PBEsol on rescaled r2SCAN geometries predicts that C trapped at a vacancy of Ti in AlTiN2 (#141) (C next to 1 N, one Al atom moved from its own site to a site of Ti, host N displaced off the lattice sites) (remark: not checked against measurements; a site further from the vacancy may bind it more; the lone vacancy reconstructs, with one Al atom moved from its own site to a site of Ti) has an interstitial C–vacancy binding energy without zero-point correction (positive = attractive) of 0.08 eV and a zero-point-corrected vacancy binding energy E_bind of interstitial C (ZPE from r2SCAN, positive when binding is favorable) of 0.08 eV.